Simulation summary

We ran r²SCAN+rVV10 on GaAlSb2 (P-4m2, No. 115) and found that its bulk modulus is 57 GPa.